compound	symmetry	theory	remark	net spin moment [μ_B/atom]
B2 TiRu	No. 221	r²SCAN	-	0.00
cubic Y₃SnN	No. 221	r²SCAN	-	0.00
monoclinic Pr₂MgNiO₆	No. 11	r²SCAN	4f moments left out	0.00
tetragonal Ti₅FeOs₂O	No. 123	r²SCAN	the magnetic order is undecided	0.02
cubic Ba₂ZrWO₆	No. 225	r²SCAN	-	0.00
orthorhombic Cs₃InSb₂	No. 72	r²SCAN+rVV10	-	0.00
Cd4In6Sb12Te	I-43m	r²SCAN	-	0.00
monoclinic Li₂Ag₄PbBr₈	No. 12	r²SCAN+rVV10	-	0.00
rhombohedral AgAsSe₂	No. 148	r²SCAN+rVV10	-	0.00
cubic Ca₄Pd₃Ag	No. 229	r²SCAN	-	0.00
Sr2GaNbO6	I4/m	r²SCAN	-	0.00
orthorhombic K₂SrHgSbAs	No. 26	r²SCAN	-	0.00
cubic Cs₃TlI₄	No. 229	r²SCAN+rVV10	-	0.00
B4CN2	P42/mmc	GGA-PBEsol	-	0.00
rhombohedral Sn₄Bi	No. 166	r²SCAN	-	0.00
AuAlSnTe4	P2/m	HSE06+D3	-	0.00